InGe2SbTe5 (space group P3m1); rev-vdW-DF2 (remark: doubtful: the gap is so narrow that the bands may be crossed or inverted); theoretical direct gap Eg,dir: 0.533 eV
Co2PtNi9 (space group P4/mmm); PET-OMat-S (machine-learned potential); elastic constant C44: 126.1 GPa; Hill-averaged Poisson ratio: 0.299; vL (polycrystal): 5.560 km s⁻¹; polycrystalline shear wave velocity: 2.979 km s⁻¹; Debye temperature from elastic wave velocities: 442.1 K
MnGa2Se4 (space group I-42m), -2.4% biaxial (001) strain at constant perpendicular cell length; DFT (LDA); net magnetization: 0.00 μB/atom
WSTe (space group P3m1); PBE+D3(BJ); average volume per atom: 20.5 Å³/atom
CaPbZr2O6 (space group Amm2); MACE-MPA-0 (machine-learned potential); ΔHf: -2.97 eV per atom
Pd5Cu2 (space group C2/m); DFT-PBE; mean density of states in a window of roughly ±0.2 eV centred on EF: 1.255 states/eV per atom
Ti3Se5S, freestanding sheet, under an in-plane biaxial strain of +1%; GFN1-xTB (tight binding); energy relative to the unstrained structure: 0.898 meV atom⁻¹; average in-plane stress σ2D (+ tensile, − compressive): 0.417 N/m
ZnCdSSe (space group Pm), +1% uniaxial strain along [010]; PET-OMAD-S+D3(BJ) (machine-learned potential); average volume per atom: 22.8 Å³/atom